bare Rh(111) slab, surface Rh atom (bonded to 9 Rh, and to C and Si of the adsorbate; 0.2 Å above the adsorbate-free surface's top heavy atom; one of 2 alike) beside reacted SiMe3(NHSiMe3) (split into C4H13NSi2 (on Rh) and 2 × CH3 (on Rh)), coverage 1.01 per nm² | PBEsol ΔSCF on r2SCAN+rVV10 geometries (remark: its lab check passed, but had no case like this; other products may be lower) | rhodium 3d5/2 electron binding energy below the Fermi level after calibration against a single experimental peak: 307.25 eV | Rh 3d5/2 chemical shift referenced to the substrate's own Rh 3d5/2 line: 0.03 eV